{"compound": "MgCoF5", "space_group": "C2/c", "system": "neutral cobalt vacancy (V_Co), supercell size: 28 atoms, reference: pure elements", "method": "r2SCAN+rVV10", "remark": "not the ground state", "E_form [eV]": 10.17}
{"compound": "InGa2Al3As6", "space_group": "Pmm2", "system": "neutral As vacancy (next to 2 Ga and 2 In), 24-atom cell, from the pure elements", "method": "PET-OMat-S+D3(BJ) (machine-learned potential)", "E_form [eV]": 2.24}
{"compound": "Sr2Ti2O5", "space_group": "P4/mmm", "system": "neutral strontium vacancy (V_Sr) (8-fold site), supercell size: 36 atoms, reference: pure elements", "method": "BEEF-vdW", "remark": "doubtful: it includes the strain energy of another functional's geometry", "E_form [eV]": 3.05}
{"compound": "TaNb2WSe8", "space_group": "Pmm2", "system": "neutral W-on-Ta antisite, 48-atom cell, from the pure elements", "method": "rVV10", "E_form [eV]": 0.70}
{"compound": "Ti6InBi", "space_group": "Pm-3", "system": "neutral helium interstitial (He_i), supercell size: 32 atoms, reference: pure elements", "method": "HSE06", "remark": "doubtful: it includes the strain energy of another functional's geometry", "E_form [eV]": 2.64}
{"compound": "Y5Rh2Au", "space_group": "Fmmm", "system": "neutral Au-on-Y antisite (4-fold site), 32-atom cell, from the pure elements", "method": "r2SCAN+SOC", "remark": "doubtful: it includes the strain energy of another functional's geometry", "E_form [eV]": -0.89}
{"compound": "Cd2Hg2SeTe3", "space_group": "Amm2", "system": "neutral tellurium antisite on the cadmium site (Te_Cd) (next to 2 Se and 2 Te), supercell size: 32 atoms, reference: pure elements", "method": "HSE06", "remark": "doubtful: it includes the strain energy of another functional's geometry", "E_form [eV]": 2.88}
{"compound": "CaLaFe2O6", "space_group": "R32", "system": "neutral La-on-Ca antisite, 40-atom cell, from the pure elements", "method": "HSE06", "remark": "doubtful: it includes the strain energy of another functional's geometry", "E_form [eV]": -3.02}
{"compound": "W2V2S5Te3", "space_group": "Pm", "system": "neutral tungsten antisite on the vanadium site (W_V) (5-fold site), supercell size: 24 atoms, reference: pure elements", "method": "HSE06+D3(BJ)", "remark": "doubtful: it includes the strain energy of another functional's geometry", "E_form [eV]": 0.23}
{"compound": "HfZrTi3N5", "space_group": "R3m", "system": "neutral titanium antisite on the hafnium site (Ti_Hf), supercell size: 40 atoms, reference: pure elements", "method": "r2SCAN", "E_form [eV]": -0.16}
{"compound": "BaLaTe2", "space_group": "P4/mmm", "system": "neutral barium antisite on the lanthanum site (Ba_La), supercell size: 32 atoms, reference: pure elements", "method": "HSE06", "remark": "doubtful: it includes the strain energy of another functional's geometry", "E_form [eV]": -0.82}
{"compound": "Ge7Si4C3", "space_group": "R3m", "system": "neutral silicon vacancy (V_Si) (site 2 of 4), supercell size: 42 atoms, reference: pure elements", "method": "r2SCAN", "E_form [eV]": 0.83}